(11-20)-oriented hexagonal TiAl surface (space group No. 187), 5.8 Å slab; r2SCAN; DOS within ~0.2 eV of EF 0.522 states/eV per atom
(100)-oriented monoclinic Hf4AgCu surface (space group No. 12), 22.7 Å slab; LDA; DOS within ~0.2 eV of EF 0.938 states/eV per atom
K, (110)-cut slab, approximately 11 Å thick; PBEsol; DOS within ~0.2 eV of EF 0.885 states/eV per atom
rhombohedral Bi (space group No. 166); PBEsol; DOS within ~0.2 eV of EF 0.107 states/eV per atom
TaWGe2Si2, (100)-cut slab, approximately 8 Å thick, indexed in the unit cell of the ordered structure; PBE (remark: doubtful); DOS within ~0.2 eV of EF 0.684 states/eV per atom
L12 NbCo3 (space group No. 221); PBEsol; DOS within ~0.2 eV of EF 0.988 states/eV per atom; Fermi velocity averaged over the Fermi surface 2.609 10⁵ m/s
(001)-oriented orthorhombic V2B3 surface (space group No. 63), 8.9 Å slab; r2SCAN; DOS within ~0.2 eV of EF 0.415 states/eV per atom
(111)-oriented bcc Nb surface, 4.8 Å slab; rev-vdW-DF2; DOS within ~0.2 eV of EF 0.921 states/eV per atom
trigonal TiTaAlC (space group No. 164); PBE; DOS within ~0.2 eV of EF 0.279 states/eV per atom
TaVP2 (space group Imm2), (100) surface, 8.1 Å film; PBE; DOS within ~0.2 eV of EF 0.847 states/eV per atom
orthorhombic Ag2Cd (space group No. 71); PBEsol; DOS within ~0.2 eV of EF 0.297 states/eV per atom; Fermi velocity averaged over the Fermi surface 13.13 10⁵ m/s
(100)-oriented tetragonal Sc2Ni2Sn surface (space group No. 127), 10.5 Å slab; r2SCAN; DOS within ~0.2 eV of EF 0.494 states/eV per atom
(010)-oriented orthorhombic TaWGeSi3 surface (space group No. 38), 9.2 Å slab; PBEsol; DOS within ~0.2 eV of EF 0.578 states/eV per atom
ScS, (110)-cut slab, approximately 11 Å thick, with Lu on the outermost Sc sites; r2SCAN; DOS within ~0.2 eV of EF 0.505 states/eV per atom
(100)-oriented tetragonal MoGeSi surface (space group No. 107), 9.8 Å slab; PBEsol; DOS within ~0.2 eV of EF 0.567 states/eV per atom
orthorhombic BaSi (space group No. 63); PBE; DOS within ~0.2 eV of EF 0.326 states/eV per atom
(100)-oriented orthorhombic TiSe surface (space group No. 62), 6.4 Å slab; RPBE (remark: doubtful: the cells may differ in a second way, such as a distortion that only some of them made, so their differences needn't come from the stated change); DOS within ~0.2 eV of EF 0.861 states/eV per atom
(11-20)-oriented hexagonal ZrMoN2 surface (space group No. 187), 5.9 Å slab; PBEsol; DOS within ~0.2 eV of EF 0.678 states/eV per atom
trigonal In2CO (space group No. 156); PW91; DOS within ~0.2 eV of EF 0.201 states/eV per atom
trigonal Ag2F (space group No. 164); PBE+D4; DOS within ~0.2 eV of EF 0.123 states/eV per atom
orthorhombic Nb2AsP (space group No. 44); PBEsol (remark: doubtful); DOS within ~0.2 eV of EF 0.199 states/eV per atom
(111)-oriented cubic Au3Cu surface (space group No. 221), 9.2 Å slab; RPBE; DOS within ~0.2 eV of EF 0.236 states/eV per atom
FeSb2, (010)-cut slab, approximately 13 Å thick, with As on the outermost Sb sites; PBEsol; DOS within ~0.2 eV of EF 0.633 states/eV per atom; spin polarization P close to the Fermi level -9.57 %; maximum local spin moment 0.909 μ_B
6R-TaS2, free-standing 2D crystal, 1-layer; r2SCAN+D3(BJ)-ATM+SOC; DOS within ~0.2 eV of EF 0.673 states/eV per atom